DFT results

According to HSE, the Hf_i defect in Si-I (charge +2, spin 1, about C3v symmetry, nucleus: Si with 4 Si at 2.33 to 2.36 Å, 4.85 Å from the atom with the most spin, mean of 3 alike) (remark: the ground state is unsure) has an atomic spin population (Voronoi partitioning) of 0.011 electrons, a spin-up minus spin-down s occupation in the atom's PAW sphere of 0.002 electrons, a p-projected spin magnetization within the atom's PAW sphere of 0.002 electrons and an atomic d spin population ρd (PAW sphere) of 0.001 electrons.